Calculated properties

| Compound | Space group | Method | Result |
|---|---|---|---|
| Mn3Os5 | Cmmm | DFT-r2SCAN | max. atomic moment 3.24 Bohr magnetons; saturation magnetisation μ_0M_s 0.11 T; spin polarization ratio at the Fermi energy (absolute value) 12 %; magnetic energy difference ΔE = E_other − E_FM (lowest-energy other order) -150 meV per magnetic atom |
| Ag₂NiF₄ | P2₁/c | DFT-r2SCAN | max. atomic moment 1.69 Bohr magnetons; saturation magnetisation μ_0M_s 0.00 T; magnetic energy difference ΔE = E_other − E_FM (lowest-energy other order) -36 meV per magnetic atom |
| RuIr₃O₈ | Immm | DFT-r2SCAN | max. atomic moment 0.49 Bohr magnetons; saturation magnetisation μ_0M_s 0.05 T; spin polarization ratio at the Fermi energy (absolute value) 9 %; magnetic energy difference ΔE = E_other − E_FM (lowest-energy other order) 9 meV per magnetic atom |
| Mn2In2O7 | Fd-3m | r2SCAN+U | max. atomic moment 2.68 Bohr magnetons; saturation magnetisation μ_0M_s 0.61 T; magnetic energy difference ΔE = E_other − E_FM (lowest-energy other order) 13 meV per magnetic atom |